First-principles data

According to DFT (r2SCAN), CdTiO3 (space group Pna21) has an elastic modulus c11 of 289 GPa, an elastic modulus c12 of 130 GPa, an elastic modulus c13 of 113 GPa, an elastic modulus c22 of 323 GPa, an elastic modulus c23 of 117 GPa and an elastic modulus c33 of 219 GPa.

At the DFT (r2SCAN) level, YCo2AlC (space group Cmcm) shows an occupied C 2p band centre relative to EF of -3.99 eV.

At the r2SCAN+rVV10 level, C7H2Br2FN (space group P21/c) shows a hole eff. mass (b direction) of 3.1 m_0, an effective mass of holes at 4° to the c-axis of 3.9 m_0 and a hole effective mass at 4° from the normal to the bc plane of 5.4 m_0.

According to r2SCAN+U, Li4MnSbO6 (space group C2) has a per-atom electron population of the occupied O(2p) states of 5.2 and a centre of gravity of the occupied O 2p states with respect to the top of the valence band of -3.64 eV.